Simulation summary

compound  symmetry  case  functional  result
TiNbCN  R3m  on the lattice of CrNbCN  LDA (VWN)  mean density of states in a window of roughly ±0.2 eV centred on EF 0.353 states/eV per atom
strontium iron tantalum oxide Sr2FeTaO6  P4/mmm  -  PBEsol  mean density of states in a window of roughly ±0.2 eV centred on EF 0.268 states/eV per atom; degree of spin polarisation around EF -42.78 %; largest single-site spin moment (m_max) 3.034 μB